1. SnHgBaS$_4$ (space group Pnn2): r2SCAN+rVV10 shifted to the HSE06 gap direct optical absorption onset E$_{onset}$ at 1 μm⁻¹ 3.34 eV, calculated absorption edge offset above E$_g$ 0.36 eV, direct optical absorption onset E$_{onset}$ at 10 μm⁻¹ 3.59 eV, absorption coefficient at 589 nm from direct transitions 0.00 per μm, ideal solar conversion efficiency of a 0.5 micron thick PV cell without phonon-assisted absorption 2.0 %